Computed values

DFT-HSE06 gives SnGe2SSe2 in Imm2 (remark: doubtful: it includes the strain energy of another functional's geometry) a heat of formation of -0.2 eV atom⁻¹.